DFT results

## Zr2VN2 in C2/m
DFT (PBEsol) results
energy of formation: -1.52 eV/atom

## YWB4 in Pbam, (010) slab, 17.4 Å film
hybrid DFT (HSE06) results
remark: doubtful
work function: 4.35 eV

## MgZnIn in P-6m2, (11-20) surface, 9.3 Å film
hybrid DFT (HSE06) results
calculated band gap: 0.00 eV

## CuCdAlTe3 in Cm, (010) surface, 4.3 Å film
DFT (r2SCAN) results
ionization energy: 5.09 eV

## IrNiCuAg4 in Cm
r²SCAN+rVV10 results
remark: doubtful: it includes the strain energy of another functional's geometry
energy of formation: 0.31 eV/atom

## Nb2Au, slab cut parallel to the (100) plane, about 8 Å thick, with W for the outermost Nb
hybrid DFT (HSE06) results
remark: doubtful: the average over energy may be far from the value at the Fermi level itself, and can even change the other way
density of states within about 0.2 eV of the Fermi level: 0.583 states/eV per atom

## Sc5Sb4Se in Immm, (100) slab, 8.1 Å film
SOGGA results
density of states within about 0.2 eV of the Fermi level: 0.469 states/eV per atom

## YIn3Te4 in R-3m, neutral vacant Y site, 32-atom cell, from the pure elements
DFT (PBEsol) results
defect formation energy: 3.39 eV

## Ta3Al2C in P4132
MS1 results
calculated gap between filled and empty levels: 0.000 eV

## Sr3Al2Ge4 in C2/m, (110) slab, 3.9 Å film
hybrid DFT (HSE06) results
calculated band gap: 0.57 eV

## MgScPtAu in F-43m, (110) slab, 6.9 Å film
DFT (r2SCAN) results
density of states within about 0.2 eV of the Fermi level: 0.621 states/eV per atom

## TiIr2Al in I4/mmm, Ru replacing Ir, 1 in 16
DFT (r2SCAN) results
lattice constant a: 4.130 Å
lattice constant c: 6.664 Å
mean distance from the doped site to its 12 nearest neighbours: 2.741 Å
change in volume per atom: -0.192 %

## CrAl8 in I4/mmm
DFT (PBEsol) results
net moment: 0.26 μB/atom

## PtAg2Cu4 in R3m, (11-20) slab, 6.8 Å film
HISS results
calculated band gap: 0.00 eV

## IrCu3 in R-3m
DFT (LDA) results
remark: doubtful: it includes the strain energy of another functional's geometry
energy of formation: 0.09 eV/atom

## Ca2PdZn4Si3 in P-4m2, Sr replacing Ca, 1 in 8
optPBE-vdW results
remark: doubtful: it includes the strain energy of another functional's geometry
substitution energy: 0.01 eV